Calculated properties

LaNi₂As₂ (space group I4/mmm, No. 139), +1.5% biaxial strain in the (001) plane, other dimensions held by BLYP → calculated band gap 0.00 eV
Co₂PtPdSi₂ (space group P4mm, No. 99) by HSE06 hybrid DFT → calculated band gap 0.00 eV
RhGeO₄ (space group Cmmm, No. 65), +2% uniaxial strain along [010], other dimensions held by HSE06 hybrid DFT → calculated band gap 0.00 eV
B₂NP (space group P-4m2, No. 115), +2% biaxial strain in the (001) plane by B3LYP → calculated band gap 2.18 eV
Y₂CdCu₃ (space group P4mm, No. 99) by DFT-LDA → calculated band gap 0.00 eV
bismuth oxyselenide (Bi₂O₂Se) (space group I4/mmm, No. 139) by N12 → calculated band gap 0.42 eV
CaSnC₄N₄S₄ (space group C2, No. 5), on the lattice of CaPbC4N4S4 by DSH → calculated band gap 4.35 eV
Al3BP4 (space group R3m) by GW (G0W0 from r²SCAN) → calculated band gap 2.14 eV